Calculated properties

formula  symmetry  theory  work function [eV]
rhombohedral Li<sub>2</sub>PdSi (0001) surface  R-3m  r2SCAN meta-GGA  2.87